Compound, System, Method, Remark, Highest H vibrational frequency in the harmonic approximation [cm^-1], net Bader charge of H [e]
H interstitial in amorphous In-Hf-O (In:Hf = 5:1), "-1 charge state, H–In bond lengths 1.82 Å and 2.04 Å, shortest H···O distance 2.44 Å", r2SCAN, a learned potential made the glass; this method's wavenumbers just missed their lab check, 1646, -0.47
H interstitial in amorphous In-Ge-O (In:Ge = 5:1), "-1 charge state, H–In bond lengths 1.81 Å and 2.24 Å, shortest H···O distance 2.45 Å", r2SCAN, a learned potential made the glass; this method's wavenumbers just missed their lab check, 1422, -0.43
H interstitial in amorphous In-Si-O (In:Si = 14:1), "-1 charge state, H–In bond lengths 1.78 Å and 2.27 Å, shortest H···O distance 2.45 Å", r2SCAN, a learned potential made the glass; this method's wavenumbers just missed their lab check, 1605, -0.41
interstitially incorporated H in amorphous In–Ga–Sn–Zn–O (atomic ratio In:Ga:Sn:Zn = 2:1:1:2), "q = -1, d(H–Ga) = 1.54 Å, d_min(H···O) = 2.40 Å", r2SCAN, a learned potential made the glass; this method's wavenumbers just missed their lab check, 2036, -0.41